anatase TiO2 with 1 Zr for Ti in 8 formula units, (001) film at -2% biaxial strain, space group P1
functional: r²SCAN+rVV10
remark: not checked against measurements
fraction of O character at the top of the valence band: 0.97
fraction of Ti character at the bottom of the conduction band: 0.97

nitrogen transfer from adsorbed HCN to the Si-terminated HfSi(210) surface (b < c < a setting) to form adsorbed CH
functional: optB88-vdW//rev-vdW-DF2
remark: not checked against measurements
surface reaction energy ΔE, each adsorbate in its own cell: -0.98 eV

gas-phase reaction SiCl3(CH2CH2CH3) + Si(OH)(CH3)(OSiH3)2 → Si(CH3)(OSiH3)2(OSiCl2(CH2CH2CH3)) + HCl, second reactant: a molecular model of a silanol beside a methyl; surface modeled: a low-k organosilicate
functional: transition-state theory with Eckart tunneling on r²SCAN-D4//ωB97X-D3(BJ)
remark: not checked against measurements; part of the path wasn't followed, so the barrier may be higher
log₁₀[k∞(100 °C)/(cm³ molec⁻¹ s⁻¹)]: -24.6
log₁₀[k∞(200 °C)/(cm³ molec⁻¹ s⁻¹)]: -23.1
log₁₀[k∞(300 °C)/(cm³ molec⁻¹ s⁻¹)]: -22.2
log₁₀[k∞(400 °C)/(cm³ molec⁻¹ s⁻¹)]: -21.5

amorphous Si₃N₄ with 4.3×10¹⁴ cm⁻² NH₂ and 4.3×10¹⁴ cm⁻² NH, Hf(NO3)4 adsorbed on a full inhibitor layer of acetic acid (bound by AcOH + NH2* → C2H3O2* + NH3; 4.3 per nm²), 1.16 nm² cell
functional: HSE06-D3(BJ)//r²SCAN+rVV10
remark: not checked against measurements; one patch of a glass that a learned potential made; the slab has a lower form
molecular ΔE_ads (negative for binding): -1.16 eV

12.3 B/nm² at the interface of two hcp Ru(0001) crystals, listed from the bottom up, close-packed rows parallel
functional: LAK + Landauer transport
remark: the same calculation in r2SCAN missed its lab check on sharp joins of pure metals; an idealized interface
specific resistance: 0.677 fΩ m²
average probability of electron reflection: 53.6 %
Landauer conductance divided by cross-sectional area: 0.7917 ×10¹⁵ S/m²

atomic H adsorbed on Rh(111) precovered with 5.1 H per nm², 1.57 nm² cell
functional: RPBE//rev-vdW-DF2
remark: the same calculation in rev-vdW-DF2 missed its lab check on clean surfaces
formation energy referenced to gas-phase H₂: -0.35 eV

Ag in Fm3̄m, cubic, free-standing (110) slab, 1.74 nm thick,, 12 atomic layers, 300 K, current along [1-10], by projection on atomic spheres
functional: DFT (r2SCAN)
relative contribution of atomic layer 1 from the top to the ballistic conductance: 8.0 %
relative contribution of atomic layer 2 from the top to the ballistic conductance: 8.2 %
relative contribution of atomic layer 3 from the top to the ballistic conductance: 8.4 %
relative contribution of atomic layer 4 from the top to the ballistic conductance: 8.3 %
relative contribution of atomic layer 5 from the top to the ballistic conductance: 8.5 %
relative contribution of atomic layer 6 from the top to the ballistic conductance: 8.5 %

zinc-blende GaAs in F-43m, vacancy of As, net spin 1 μB at charge 0 and 0 μB at charge -1
functional: r²SCAN + one-dimensional multiphonon theory with HSE06 coupling
remark: one charge is never the lowest (negative U); one vibration describes it poorly; from an extrapolated curve; other routes probably dominate; near or past the s-wave limit, so it only shows fast capture; such values missed their lab check badly, and real capture can be far faster
hole-capture cross section of the -1 charge state at 300 K, direct multiphonon process: 1.2e-13 cm²

diamond cubic Si in Fd3̄m, cubic, indium–boron complex (In_Si–B_Si), net spin 1 μB at charge -1 and 0 μB at charge -2
functional: HISS
remark: the pair isn't bound at some charges; such values missed their lab check
vertical optical emission energy, conduction band to defect, charge -1 before capture: 0.37 eV
E_abs for electron photoemission to the conduction band from q = -2 (vertical): 0.79 eV
vertical optical emission energy, defect to valence band, charge -2 before capture: 0.63 eV
vertical optical ionization energy, hole to the valence band, initial charge state -1: 1.05 eV

organosilicate glass (SiCOH) with 25% of its bridges as Si-CH₂-Si (Si₃₂C₁₆O₄₈H₃₂ model), reaction Si-C + H2 → Si-H + H-C of one molecule with one Si-C bond, at one 1.86 Å bond picked for a low transition state, with the attacked Si bonded to 1 O and 3 C, and the leaving C to 2 H and 2 Si at angles of 99°, 107° and 132° to the bond
functional: r²SCAN+rVV10
remark: the glass is a bond-switching model
calculated gamma-point energy gap of the simulation cell before exposure to the molecule: 5.50 eV
calculated Γ-point band gap of the supercell in the pre-reaction complex: 5.56 eV
calculated HOMO–LUMO gap of the transition-state cell at Γ: 4.61 eV
calculated Γ-point band gap of the product supercell: 5.55 eV

α-quartz SiO₂, vacancy–germanium complex (Vac_O–Ge_Si), charge -1, spin 1/2, about C1 symmetry, nucleus: Ge with 3 O at 1.84 to 1.87 Å and 1 Si at 2.62 Å, part of the defect and with the most spin
functional: hybrid DFT (HSE06)
remark: a lower, rearranged state exists
⁷³Ge NQCC (eQV_zz/h): 54.6 MHz
asymmetry of the EFG tensor: 0.67
spin density integrated over the atom's Voronoi cell: 0.343 electrons
site-projected net spin of s character (PAW sphere): 0.137 electrons
p-projected spin magnetization within the atom's PAW sphere: 0.075 electrons
integrated d spin density inside the atomic PAW sphere: 0.013 electrons

amorphous multicomponent oxide with In, Ga and Zn cations in a mole ratio of 1:3:2, O atom (bonded to 2 Ga and 1 Zn; 3.58 Å from the defect) at an O vacancy holding one H (charge -1; as H on metal; the missing O was bonded to 2 In and 1 Ga; nearest metals In at 1.4 Å, In at 1.8 Å, Ga at 2.3 Å, Zn at 3.4 Å and Zn at 3.4 Å)
functional: LAK on r²SCAN geometries
remark: such values missed their lab check; a learned potential made the glass; metals trap two of the electrons, and in HSE06 such forms are almost never as stable as charge +1
¹⁷O QCC (C_Q): 5.24 MHz